DFT results

When Cs₂AgAuTiS₄ (No. 21) is calculated with hybrid DFT (HSE06) (remark: doubtful: it includes the strain energy of another functional's geometry), the excess enthalpy over a mechanical mixture of C222 Cs₂Ag₂TiS₄ and C222 Cs₂Au₂TiS₄ is 1.120 meV atom⁻¹.